Crystal & Symmetry & Functional & Result \\
\hline
C5H6F6O2 & P1 & r2SCAN+rVV10 & average Bader volume of C 5.3 Å3; average Bader volume of H 4.6 Å3; average Bader volume of O 16.1 Å3; average Bader volume of F 14.0 Å3 \\
C₂₆H₃₉Cl₂DyN₂O₄ & C2 & r2SCAN+rVV10 & average Bader volume of N 13.4 Å3; average Bader volume of H 6.6 Å3; average Bader volume of Dy 14.4 Å3; average Bader volume of C 8.7 Å3; average Bader volume of O 13.6 Å3; average Bader volume of Cl 35.6 Å3 \\
Ge$_{2}$SiS$_{4}$ & P2$_{1}$/c & r2SCAN+rVV10 & average Bader volume of Ge 20.8 Å3; average Bader volume of Si 5.6 Å3; average Bader volume of S 28.9 Å3 \\
Sc$_{6}$P$_{2}$TeSe$_{3}$ & C2/m & r2SCAN & average Bader volume of Sc 11.4 Å3; average Bader volume of P 28.3 Å3; average Bader volume of Te 34.2 Å3; average Bader volume of Se 30.1 Å3 \\
WPt2 & I4/mmm & r2SCAN & average Bader volume of W 12.8 Å3; average Bader volume of Pt 16.6 Å3 \\
DyLiO$_{2}$ & P2$_{1}$/c & r2SCAN & average Bader volume of Li 3.4 Å3; average Bader volume of Dy 13.8 Å3; average Bader volume of O 17.3 Å3 \\
AlTaP$_{2}$O$_{12}$S & Cc & r2SCAN & average Bader volume of Al 3.2 Å3; average Bader volume of Ta 9.0 Å3; average Bader volume of P 2.7 Å3; average Bader volume of S 3.3 Å3; average Bader volume of O 15.9 Å3 \\
Er$_{2}$SrS$_{4}$ & Pnma & r2SCAN & average Bader volume of Sr 18.8 Å3; average Bader volume of Er 14.8 Å3; average Bader volume of S 30.0 Å3 \\
In$_{3}$TiSc$_{4}$ & I4/mmm & r2SCAN & average Bader volume of Sc 13.6 Å3; average Bader volume of Ti 22.8 Å3; average Bader volume of In 33.1 Å3 \\
MnAsO$_{4}$ & P2$_{1}$/c & r2SCAN+U & average Bader volume of Mn 8.4 Å3; average Bader volume of As 7.5 Å3; average Bader volume of O 14.1 Å3 \\
Ti$_{3}$Te$_{4}$ & C2/m & r2SCAN & average Bader volume of Ti 12.0 Å3; average Bader volume of Te 34.9 Å3 \\
Ca2PdF6 & Cmce & r2SCAN & average Bader volume of Ca 11.4 Å3; average Bader volume of Pd 16.5 Å3; average Bader volume of F 13.6 Å3 \\
InAuMg$_{6}$ & P$\bar{6}$m2 & r2SCAN & average Bader volume of Mg 8.8 Å3; average Bader volume of Au 55.1 Å3; average Bader volume of In 55.3 Å3 \\
LaAs3S6 & P21/m & r2SCAN+rVV10 & average Bader volume of La 19.6 Å3; average Bader volume of As 17.9 Å3; average Bader volume of S 26.5 Å3 \\
KTl2BiI6 & R3 & r2SCAN+rVV10 & average Bader volume of K 22.4 Å3; average Bader volume of Tl 35.1 Å3; average Bader volume of Bi 24.5 Å3; average Bader volume of I 53.6 Å3 \\
Ru$_{3}$Sm$_{2}$Ge$_{5}$ & Ibam & r2SCAN & average Bader volume of Sm 17.8 Å3; average Bader volume of Ru 19.0 Å3; average Bader volume of Ge 17.2 Å3 \\
Y4NiZn & F-43m & r2SCAN & average Bader volume of Y 21.0 Å3; average Bader volume of Ni 30.3 Å3; average Bader volume of Zn 30.2 Å3 \\
S4I2O15 & P1 & r2SCAN+rVV10 & average Bader volume of S 3.9 Å3; average Bader volume of I 23.7 Å3; average Bader volume of O 15.6 Å3 \\
Zn$_{5}$Ru$_{5}$Y$_{2}$ & Pmmm & r2SCAN & average Bader volume of Y 15.5 Å3; average Bader volume of Ru 19.6 Å3; average Bader volume of Zn 13.8 Å3 \\
Ni$_{2}$Ho$_{5}$Sb & I4/mcm & r2SCAN & average Bader volume of Ho 19.9 Å3; average Bader volume of Ni 25.0 Å3; average Bader volume of Sb 38.9 Å3 \\
(NH$_{4}$)$_{4}$P$_{4}$S$_{8}$·2H$_{2}$O & Pbam & r2SCAN+rVV10 & average Bader volume of N 15.4 Å3; average Bader volume of H 2.9 Å3; average Bader volume of P 13.3 Å3; average Bader volume of O 20.5 Å3; average Bader volume of S 33.6 Å3 \\
TiW & Amm2 & r2SCAN & average Bader volume of Ti 11.1 Å3; average Bader volume of W 21.0 Å3 \\
AlRu$_{5}$Sc$_{6}$ & Immm & r2SCAN & average Bader volume of Sc 10.3 Å3; average Bader volume of Ru 23.8 Å3; average Bader volume of Al 19.9 Å3 \\
PuAuRbTe$_{3}$ & Cmcm & r2SCAN+rVV10 & average Bader volume of Rb 28.2 Å3; average Bader volume of Au 26.2 Å3; average Bader volume of Pu 21.4 Å3; average Bader volume of Te 41.0 Å3 \\